DFT results

compound	space group	case	theory	E_vac − E_VBM [eV]
ordered Ga0.5Al0.5Sb(11-20)	P3m1	6.6 Å film	PBE0@PBE	5.66
tetragonal scheelite bismuth vanadate(001)	-	8.7 Å film	PBEsol	7.20
CuPt-ordered Ga2PAs	R3m	(11-20) surface, 8.0 Å film	PBE	5.15
ordered Sn0.25Si0.75(100)	Pmn21	6.0 Å film, hydrogen-capped	rVV10	4.92